Calculated properties

| Formula | Space group | Functional | Total DOS at the Fermi energy calculated with SOC [per eV per atom] |
|---|---|---|---|
| MgAu6Ge | P4/mmm | r²SCAN | 0.35 |